DFT results

Calculations on an O atom (bonded to 2 Ga and 1 Zn; 2.94 Å from the defect) at an O vacancy holding two H (charge +2; as one H on metal and a hydroxyl; the missing O was bonded to 3 Ga; nearest metals Ga at 1.8 Å, Ga at 1.9 Å, Ga at 2.2 Å, Ga at 3.4 Å and Ga at 3.7 Å) in amorphous Ga-Zn oxide (Ga:Zn = 5:1) with r²SCAN (remark: such values missed their lab check; a learned potential made the glass) yield a C_Q (e²qQ/h) of ¹⁷O of 5.95 MHz and an electric field gradient asymmetry parameter of 0.28. Calculations on the gas-phase dissociation SiHBr2I⁺ → SiBr2I + H⁺ with ωB97M-V//ωB97X-D3(BJ) (remark: not checked against measurements) yield a reaction energy for dissociation at 0 K of 7.47 eV. Calculations on the reaction Si-H* + HfI4 → Si-I* + HfHI3 on Si(100)-(2×1), with one H on each dimer atom (1.18 nm² cell, gas at 10 Pa) with transition-state theory on HSE06-D3(BJ)//r2SCAN+rVV10 (remark: r2SCAN+rVV10 missed its lab check on sticking probabilities) yield a log10(net TOF / s⁻¹) at 150 °C, without competing reactions of -5.4, a log10(net TOF / s⁻¹) at 250 °C, without competing reactions of -3.6, a log10(net TOF / s⁻¹) at 350 °C, without competing reactions of -2.7 and a log10(net TOF / s⁻¹) at 450 °C, without competing reactions of -2.4. Calculations on Al at the Ga position neighboring N at the O position (AlGa–NO) in InGaZnO₄ (space group P2/m, #10) (Ga and Zn ordered in rows, charge +2, C1 but nearly Cs symmetry, local vibrational mode: the 3rd highest of 4 found about its light atoms, shared by the defect's Al and N) with HSE06 at r2SCAN's lattice (remark: its lab check passed, but had no case like this; the defect has a further local mode, which wasn't calculated) yield a harmonic frequency of 778 cm-1. Calculations on Sb at the Zr position (SbZr) in monoclinic ZrO₂ (space group P2₁/c, #14) (charge +1, atom: O with 1 Sb at 2.03 Å and 3 Zr at 2.26 to 2.45 Å, 2.0 Å from the defect) with r2SCAN ΔSCF (remark: such values missed their lab check) yield an O 1s BE shift referenced to the same crystallographic site in the pristine host of 0.63 eV, an O 1s binding energy minus its site-averaged value in the defect-free lattice of 0.85 eV, an initial-state O 1s binding-energy shift with respect to the corresponding site in the pristine crystal of 0.77 eV and a final-state term of the O 1s CLS (referenced to the equivalent site in the defect-free bulk) of -0.14 eV. Calculations on B at the Si position (BSi) in 4H-SiC (4H, hexagonal silicon site, -1 charge state, defect density 1e20 cm⁻³, electron-phonon scattering neglected) with r2SCAN + T-matrix and Boltzmann transport (remark: this method missed its lab check on dopants that give free carriers; the defect's scattering is probably a little low) yield an in-plane (⊥ c) lattice thermal conductivity at room temperature of 384 W m-1 K-1 and a κ_ph(300 K) along c of 320 W m-1 K-1. With ωB97X-D3(BJ), we obtain for gaseous RuClBr2 (name: dibromochlororuthenium) a Hirshfeld atomic charge of Ru of 0.43 e, a Hirshfeld atomic charge of Cl of -0.19 e, a lowest Br Hirshfeld atomic charge of -0.16 e, a highest Hirshfeld charge on any Br atom of -0.08 e, a net Hirshfeld spin population at the Ru site of 2.33 and a net Hirshfeld spin population at the Cl site of 0.23. Calculations on one adsorbed Ru atom on a (110)-oriented Mo substrate compressed by 3% along both in-plane directions with r2SCAN+rVV10 (remark: this method missed its lab check on metal adatoms) yield an atomic adsorption energy with respect to the isolated atom (negative means binding) of -6.168 eV. Calculations on the reaction Si-O + HF → Si-F + H-O of one molecule with one Si-O bond in amorphous SiO₂ network (at the top of the barrier, for one 1.62 Å bond picked for a low TS, first shell of attacked Si: 4 O, of leaving O: 2 Si, angle at that O: 128°) with r2SCAN+rVV10 (remark: a learned potential made the glass; the highest of 2 saddles) yield an imag. freq. (rest of host fixed) of 603 cm-1, a Si···O separation of the attacked centre and the leaving atom of 1.75 angstrom, an interatomic distance from the attacked Si center to the F of the reacting molecule of 1.90 angstrom, a distance d(F–H) between the molecule's F and the H being transferred of 1.22 angstrom and a d(O_leaving–H_transferred) of 1.16 angstrom. Calculations on the V_Al–Cl complex in CoAl (space group Pm3̄m, #221) (Cl with 8 Co and 1 Al neighbors) with r²SCAN (remark: run without spin, though r2SCAN would give the crystal moments) yield a lowest of the three local vibrational mode energies of Cl (host atoms fixed) of 28 meV, a Cl vibrational energy ħω (middle of three modes, frozen host lattice) of 31 meV and a highest vibrational mode energy ħω of Cl (host atoms fixed) of 31 meV. With PBEsol + Boltzmann transport with a constant mean free path, we obtain for rock-salt LaS (space group Fm-3m) (r2SCAN structure) (remark: the same calculation in r2SCAN missed its lab check; without dispersion, so weakly bound layers or chains may lie too far apart) an ordinary low-field Hall coefficient R_H at 295 K (negative for electrons) of -2.72 ×10⁻¹⁰ m³/C. Calculations on HCl/AlN(101̄0) (3.2 molecules nm⁻² adsorbed on the clean surface) (0.93 nm^2 surface supercell) with r2SCAN+rVV10 yield an initial mean Bader charge of surface Al later bonded to 1 added Cl of 2.43 e, a mean QTAIM (Bader) atomic charge of surface Al in the modified surface, 1 added Cl attached of 2.50 e, a d_bb(Al–N), mean over intact back bonds, before modification, surface Al bonded to 1 added Cl of 1.810 angstrom and a mean Al–N back-bond length after modification, intact back bonds of surface Al bonded to 1 added Cl of 1.885 angstrom.